Calculated properties

r2SCAN gives orthorhombic La4CuIn3 (Pmm2, No. 25) an electronic density of states near the Fermi level (within about 0.2 eV) of 0.840 states/eV per atom.
r2SCAN+rVV10 predicts that monoclinic ZrMnAu4 (C2/m, No. 12) has an electronic density of states near the Fermi level (within about 0.2 eV) of 0.351 states/eV per atom, a spin polarisation near the Fermi level of 17.75 % and a largest on-site spin moment of 4.344 μB.
r2SCAN gives monoclinic AgSbSe (C2/m, No. 12) (in the AgSbTe lattice) an electronic density of states near the Fermi level (within about 0.2 eV) of 0.109 states/eV per atom.
AM05 gives PdPtSi2 (Pmn21) an electronic density of states near the Fermi level (within about 0.2 eV) of 0.272 states/eV per atom.